First-principles data

Q: What does HISS give for N on O's site near the interface of Al2O3 on GaN(0001) (1.1 Å into the amorphous Al2O3 from interface 1, the Ga face, (0001), of GaN against Al2O3, at a site bonded to 2 Al + 1 Ga, Fermi level at the VBM of GaN, against N2 molecules and O2 molecules) (remark: one site in one model; includes a wider rearrangement of the stack; not converged with the cell's size; not checked against measurements)?
A: The ΔH_f (q = +5) is 3.74 eV and the ΔH_f (q = +3) is 3.12 eV.

Q: What does HSE06 give for N-doped amorphous Ga-Zn-O (one N_O, Ga:Zn = 1:1) (O site, originally CN = 3 with r(O–Ga) = 1.85, 1.89 Å and r(O–Zn) = 1.97 Å, E_C − E_F = 0, w.r.t. ½N₂ and ½O₂) (remark: a learned potential made the glass; not checked against measurements, and a related check on crystals missed; one site in one model)?
A: The charged-state formation energy (q = +1) is 6.35 eV.

Q: What does HSE06 give for a Si vacancy near the interface of Al2O3 on Si(001) (8.6 Å into the Si from interface 1, the upper (001) face of Si against Al2O3, at a site bonded to 4 Si, Fermi level at the VBM of Si, against Si) (remark: one site in one model; a nearby site is lower; a lower state of another sort isn't counted; not checked against measurements)?
A: The ΔH_f (q = +2) is 4.17 eV, the ΔH_f (q = +1) is 3.88 eV and the ΔH_f (q = 0) is 4.06 eV.

Task: estimate the rev-vdW-DF2 result for CH₃O on PF₃/Rh(111) at a precoverage of 3.0 PF₃/nm² (simulation cell of 1.01 nm² in the surface plane) (remark: this method missed its lab check on clean surfaces).
Answer: formation energy (gas-phase references: CH₄, H₂O, H₂) 0.79 eV and adsorption energy relative to that on the clean surface (positive = destabilized) -0.04 eV

Task: estimate the optB88-vdW//rev-vdW-DF2 result for Ni(cyclo[CCHCHCHCH]) adsorbed on Si-terminated NiSi2(111) precovered with 15.6 Ni per nm² (simulation cell of 1.15 nm² in the surface plane) (remark: the same calculation in rev-vdW-DF2 missed its lab check on clean surfaces).
Answer: formation energy referenced to solid Ni and gas-phase CH₄ and H₂ 5.53 eV

Q: What does r2SCAN give for an O vacancy near the interface of SiO2 on GaN(1-100) (4.5 Å into the amorphous SiO2 from interface 1, at a site bonded to 2 Si, Fermi level at the VBM of GaN, against O2 molecules) (remark: one site in one model; not converged with the cell's size; not checked against measurements)?
A: The ΔH_f (q = +2) is 4.78 eV.

Task: estimate the r2SCAN result for one H₂O impurity, intact or dissociated to a hydroxyl pair, in a-Ga-Zn-O (Ga:Zn = 5:1) (at a site beside a void where it rests at charge 0 as a whole molecule, with O bonded to Ga at 2.05 Å, Fermi level at the conduction band minimum, against water vapour) (remark: a learned potential made the glass; not checked against measurements, and a related check on crystals missed; without dispersion; one site in one model; includes a lasting rearrangement of the glass).
Answer: charged-state formation energy (q = 0) -0.57 eV

Q: What does r2SCAN give for an O vacancy near the interface of orthorhombic HfO2(100) on amorphous Al2O3 (5.9 Å into the orthorhombic HfO2 from interface 1, at a site bonded to 3 Hf, Fermi level at the VBM of orthorhombic HfO2, against O2 molecules) (remark: one site in one model; not checked against measurements)?
A: The ΔH_f (q = +1) is 3.38 eV, the ΔH_f (q = 0) is 6.78 eV, the ΔH_f (q = -1) is 11.23 eV and the ΔH_f (q = -2) is 15.55 eV.